First-principles data

Task: estimate the r²SCAN result for Zn at the Σ13 symmetric tilt grain boundary of hcp Ru with boundary plane (31-40) and tilt axis [0001] (on a Ru site at a distance of 0.6 Å from the grain boundary plane, 1 solute atom per 0.83 nm² of boundary) (remark: this method missed its lab check).
Answer: segregation energy relative to a substitutional site in bulk Ru (negative = favorable segregation) -0.76 eV

Q: What does r²SCAN+rVV10 give for wurtzite GaN with Sc on 8.33% of the cation sites ((0001) film at +2% biaxial strain, one quasi-random Ga44Sc4N48 cell)?
A: The density ρ is 5.717 g/cm^3, the effective polar phonon wavenumber perpendicular to c is 524 cm-1 and the effective polar optical phonon frequency parallel to the c axis is 496 cm-1.

Q: What does PBE0-D3(BJ) on r²SCAN+rVV10 geometries give for the reaction B-N + H2O → B-OH + H-N of one molecule with one B-N bond in amorphous SiBCN with 8% H (modelled as Si28B24N54C8H10) (at one 1.46 Å bond picked for a low transition state, with the attacked B bonded to 2 N and 1 C, and the leaving N to 1 B and 2 Si at angles of 109° and 114° to the bond) (remark: the glass is a bond-switching model; this glass's gap and easiest reactions may be those of defects)?
A: The calculated zone-centre energy gap of the cell prior to the molecule's arrival is 4.09 eV and the calculated Γ-point band gap of the supercell in the pre-reaction complex is 4.11 eV.

Task: estimate the RPBE result for O in an interstitial position (O_i) in Al3Li (space group #221) (remark: not checked against measurements).
Answer: formation energy above that of the most favorable O site, at the Al-rich extreme where the formation energy of a native defect falls to zero 0.00 eV, formation energy above that of the most favorable O site, at the Li-rich extreme where the formation energy of a native defect falls to zero 0.00 eV and E_f − E_f,min for O sites at mid-range chemical potentials 0.00 eV

Task: estimate the r²SCAN+rVV10 result for one Bi atom on free-standing monolayer 1H-WS2 with one S vacancy in the upper face (where it lands from below).
Answer: Bader charge of Bi 0.10 e, atomic moment of bismuth by Hirshfeld analysis 2.68 Bohr magnetons, total spin moment M_tot 3 Bohr magnetons and shortest Bi–S distance d_min 3.61 Å

Q: What does HSE06 give for O in an interstitial position (O_i) in zinc-blende silicon carbide (in the lowest-energy configuration along its migration path) (remark: depends on the cell's size; not checked against measurements)?
A: The relaxation volume in charge state 0 is 10.1 Å3.

Task: estimate the ωB97X-D3(BJ) result for gaseous AlMe(NH3)⁺ (doublet, cation of: ammine(methyl)aluminium).
Answer: R_Al–C 1.939 Å, R_Al–N 2.042 Å and C–Al–N interatomic angle 107 °

Q: What does r²SCAN-D4/SMD//B3LYP-D4 with no outer waters give for the aqueous conversion of [MoO(O2)3]²⁻ (roughly pentagonal bipyramidal, singlet, ligand bound by 6 O) to [MoO(HO2)(O2)2(OH)]²⁻ (pentagonal bipyramidal, singlet, ligand bound by 5 O, protonated at O) (balanced by liquid water; ligand, in any protonation state: peroxide) (remark: not checked against measurements)?
A: The change in standard Gibbs free energy at 25 °C is 22.4 kJ mol⁻¹.

Q: What does r²SCAN+rVV10 give for the band of the N-H stretch of NH bonded to Hf and N (one mode per cell) at the reacting site after the step O-HfCl3* + N2H4 → O-HfCl2(NHNH2)* + HCl (earlier: HfCl4 binds at O-H and loses Cl as HCl) on (101)-oriented alpha-cristobalite SiO2 with 4.9 Q3 Si-OH surface sites per nm² (1.6 nm² supercell) (remark: such values missed their lab check in r2SCAN+rVV10; the product may have lower forms)?
A: The harmonic frequency is 3485 cm-1, the 0→1 transition wavenumber (Morse oscillator estimate) is 3319 cm-1 and the harmonic freq. (deuterated, H → D) is 2554 cm-1.

Q: What does rev-vdW-DF2 give for COH/Mo3Si(110) (Si-terminated) (remark: this method missed its lab check)?
A: The E_form (ref. CH4(g), H2O(g), H2(g)) is 2.03 eV.

Task: estimate the r²SCAN result for Co substituting for Si at the coincidence interface of Si-terminated CoSi2(111) with N-terminated wurtzite AlN(000-1) (antisite defect on an Si site 3.4 Å off the interface plane, 1 antisite per 1.10 nm², 9:13 surface-cell ratio, 13.9° in-plane rotation, AlN under 0.7% and 0.7% strain) (remark: not checked against measurements; an idealized interface, with no sites tried inside the AlN; the antisite atom relaxes over 1 Å off that site).
Answer: ΔE_seg from a substitutional site in bulk CoSi2 (negative = attractive) -0.46 eV

Q: What does rev-vdW-DF2 give for an adlayer of atomic Sc on Al/Sc-terminated Al3Sc(111) (1.16 nm² cell) (remark: lies above a mixture of thinner and denser layers in rev-vdW-DF2)?
A: The Φ(θ = 6.9 nm⁻²) is 3.42 eV and the mean Bader charge per adsorbate at 6.9 per nm² is 0.54 e.

Task: estimate the r²SCAN result for an extra In atom in borosilicate glass with four B to 15 Si (mean over cells' lowest sites) (remark: not checked against measurements; the glass is a bond-switching model).
Answer: charge-state transition level (0/+) referenced to the VBM 4.70 eV

Task: estimate the r²SCAN with spin–orbit coupling + Boltzmann transport with a constant mean free path result for fluorite-type PtGa2 (DFT-r2SCAN optimised crystal structure) (remark: the same calculation in r2SCAN missed its lab check).
Answer: apparent Hall density at T = 295 K based on the magnitude of the average RH 11.1 ×10²² cm⁻³ and Hall mobility at 295 K divided by the mean free path in nm 0.666 cm² V⁻¹ s⁻¹

Q: What does RPBE//r²SCAN+rVV10 give for the reaction CH3(g) + H* → CH4(g) (abstraction by a radical) at a surface N adatom on N-adatom 2×2 surface of GaN(0001), covered with H (surface cell area 1.05 nm²) (remark: not checked against measurements; an electron probably moves on adsorption; the surface has already gained unpaired spins)?
A: The E_ads of the unreacted molecule (negative = bound) is -0.45 eV.

Task: estimate the r²SCAN result for substitutional F at the O site in a-InGaZnO with In:Ga:Zn = 1:3:6 (on O site, pre-defect bond distances to Ga/Zn/Zn = 1.82/1.87/1.94 Å) (remark: a learned potential made the glass; not checked against measurements; one site in one model).
Answer: energy of the oxygen vacancy filling reaction with half a molecule of F2 (defect charge 0 unfilled and +1 filled, Fermi level at the conduction band minimum, negative if favoured) -3.99 eV and energy of the oxygen vacancy filling reaction with half a molecule of F2 (defect charge +2 unfilled and +1 filled, Fermi level at the conduction band minimum, negative if favoured) -4.66 eV